1. Ag₃TaSe₄ [#215], temperature: 900, carriers: electrons, doping: 19: phonons at Γ and the response to a field (r2SCAN+rVV10) static permittivity, as AMSET was given it 5.5, polar phonon's effective energy 23 meV